Calculated properties

| Crystal | Symmetry | System | Method | Remark | Result |
|---|---|---|---|---|---|
| amorphous InZnO_x (In/Zn = 2/1) | - | Zn atom (bonded to 4 O; 2.43 Å from the defect) at interstitial H (charge +1; as a hydroxyl; nearest metals Zn at 2.4 Å, In at 2.6 Å, In at 2.7 Å, In at 2.7 Å and Zn at 3.0 Å) | DFT (r2SCAN) | such values missed their lab check; a learned potential made the glass; includes a lasting rearrangement of the glass | quadrupole coupling C_Q of ⁶⁷Zn -14.5 MHz; field-gradient asymmetry η 0.66 |
| β-Si₃N₄ | - | Rh-for-Si substitution, charge 0, spin 1/2, about Cs symmetry, nucleus: N with 2 Si at 1.73 Å and 1 Rh at 2.00 Å, 2.0 Å from the atom with the most spin | PBEsol on HSE06 geometries | - | isotropic ¹⁴N hyperfine coupling a 1.16 MHz; axial ¹⁴N hyperfine coupling b (A∥ = a + 2b) 4.10 MHz; quadrupole coupling eQVzz/h of ¹⁴N -2.91 MHz; net spin on the atom (in its Voronoi cell) 0.078 electrons |
| reaction Rh(C2H4)2(acac)* → Rh(CH3C(O)CHC(CH2)O)(C2H4)2* + H* on Rh(211) precovered with 4.5 Si per nm² | - | 1.78 nm² cell, acac: acetylacetonate | rev-vdW-DF2 | - | C-H distance in the transition state (breaking bond) 1.48 Å; magnitude of the transition state's imaginary frequency (rigid slab) 896 cm-1; net Bader charge on the adsorbate in the transition state -2.14 e; zero-point correction to the forward barrier -0.14 eV |
| diffusion of the pair of substitutional S and a vacancy on Al sites along the Σ5 (310)[001] symmetric tilt grain boundary in θ-CuAl2 | - | - | RPBE | not checked against measurements | migration barrier (along [001]) 1.26 eV |
| bare monoclinic HfO2(-111) | - | ligand transfer O* + SO2Cl2 → O-SO2Cl* + Cl*, which hands Cl to a top Hf atom (originally bonded to 6 O), 1.31 nm² cell | RPBE//r²SCAN+rVV10 | not checked against measurements; the barrier may be largely the molecule's release from another site; the ligand ends on another atom | activation barrier (from the adsorbed state) 0.68 eV; transition-state energy (relative to the separated reactants) 0.94 eV; reverse barrier 1.74 eV |
| α-quartz SiO2 | P3221 | C on Si's site next to interstitial Na, charge 0, spin 1/2, about C1 symmetry, nucleus: Na with 6 O at 2.10 to 2.77 Å, part of the defect, 2.91 Å from the atom with the most spin | hybrid DFT (HSE06) | the isotropic part lacks core polarization | isotropic ²³Na hyperfine coupling a 9.59 MHz; axial ²³Na hyperfine coupling b (A∥ = a + 2b) 0.83 MHz |
| Al1 As1 | - | Ge-for-As substitution, defect conc. 1E20/cm3, q = +1, 2 unpaired e⁻, excl. free-carrier scattering | PBEsol (partly with r²SCAN force constants) + T-matrix and Boltzmann transport | the same calculation in r2SCAN missed its lab check on dopants that give free carriers; the defect's scattering is probably a little low; leaves out scattering by the defect's spin or reorientation; rough, as its electronic state depends on the k-points; sensitive to a small gap between the defect's levels | reduction of the lattice thermal conductivity at 300 K 53 %; added thermal resistivity at 300 K 16 m K/kW |
| 4H-SiC | P6₃mc, #186 | complex of a C-on-Si antisite and a Ti-for-Si substitution, 4H phase, q = 0, Si lattice site with 4 Si–C distances of 1.88–1.89 Å | DFT (r2SCAN) | - | Bader charge of Si (one atom 2.6 Å from the defect's centre) 2.69 e; Bader charge of C (one atom 3.0 Å from the defect's centre) -2.00 e; Bader charge of C (one atom 3.4 Å from the defect's centre, the lower in value of 2 sorts there) -2.71 e; Bader charge of C (one atom 3.4 Å from the defect's centre, the higher in value of 2 sorts there) -2.53 e; Bader charge of Si (mean over 4 atoms 4.0 Å from the defect's centre) 2.71 e; Bader charge of Si (one atom 4.5 Å from the defect's centre) 2.72 e |
| amorphous 3:1:1 indium-gallium-zinc oxide | - | In atom (neighbours O at 2.12, 2.17, 2.19, 2.21 and 2.40 Å; H at 1.91 Å; nearest metal In at 3.12 Å; 1.91 Å from the defect) at an O vacancy holding two H (charge 0; as two H on metals; the missing O was bonded to 3 In and 1 Zn; nearest metals In at 2.1 Å, In at 2.1 Å, Zn at 2.3 Å, In at 2.5 Å and Zn at 2.9 Å) | DFT (r2SCAN) | not checked against measurements; a learned potential made the glass; with the core hole its sign may differ | initial-state In 1s binding-energy shift (relative to its element's mean in the defect-free film) 0.18 eV; initial-state In 1s binding-energy shift (relative to the same atom without the defect) 0.28 eV |
| amorphous In-Ga-Zn oxide (In:Ga:Zn = 1:1:2) | - | Ga atom (with a share of the trapped electrons; neighbours O at 1.88, 1.91 and 1.92 Å; nearest metal Zn at 2.58 Å; 1.63 Å from the defect) at an O vacancy with one H 2.2 Å away (charge -1; as H on metal; the missing O was bonded to 2 Ga and 1 Zn; the metals nearest to the vacant site are Ga at 1.6 Å, Zn at 1.7 Å, Ga at 2.7 Å, Zn at 3.1 Å and Zn at 3.2 Å) | DFT (r2SCAN) | such values missed their lab check; a learned potential made the glass; metals trap two of the electrons, and in HSE06 such forms are almost never as stable as charge +1; includes a lasting rearrangement of the glass | quadrupole coupling C_Q of ⁷¹Ga -19.8 MHz; field-gradient asymmetry η 0.53 |
| hydroxylated (0001) surface of α-Al₂O₃ with a bridging OH density of 15.3 nm⁻² | - | surface O atom (bonded to H and 2 Al, and to Al of the adsorbate; donating 2 H bonds to O; level with the adsorbate-free surface's top heavy atom) beside the adsorbed product of the step O-AlMe(OiPr)* + H2O2 → O-Al(OMe)(OiPr)* + H2O (earlier: AlMe2(OiPr) monomer binds at O-H and loses Me as CH4), surface concentration Γ = 0.73 nm⁻² | PBEsol ΔSCF on r²SCAN+rVV10 geometries | its lab check passed, but had no case like this; the product may have lower forms | core-level O 1s binding energy (from the vacuum level of the adsorbate-free surface, calibrated to one measured line) 535.79 eV; core-level O 1s binding-energy shift (relative to the substrate's own line) 1.45 eV |
| amorphous GaZnO_x (Ga/Zn = 1/1) | - | 36 Ga atoms, quenched sample no. 5, free of defects | DFT (r2SCAN) | not checked against measurements; a learned potential made the glass | mean initial-state Ga 1s binding-energy shift (of the 32 bonded to 4 O, relative to the mean of all) 0.00 eV; mean initial-state Ga 1s binding-energy shift (of the 4 bonded to 5 O, relative to the mean of all) 0.01 eV |